Calculated properties

When interstitial H near the interface of monoclinic HfO2(001) on amorphous SiO2 (1.5 Å into the amorphous SiO2 from interface 1, bonded to 1 O at charge +1, bonded to 1 Hf + 1 Si at charge -1) is calculated with DFT (r2SCAN) (remark: one site in one model; a metastable level in HSE06; the H stays a proton, with its electrons on the stack's own atoms; the same calculation in HSE06 missed its lab check), the Fermi level above the monoclinic HfO2 VBM at which charge states +1 and 0 have equal formation energy is 4.40 eV and the Fermi level above the monoclinic HfO2 VBM at which charge states 0 and -1 have equal formation energy is 1.99 eV.